Computed values

[vdW-DF-cx] La2SbSe(11-20) surface (#166), 4.4 Å thin film: workfunction = 2.7 eV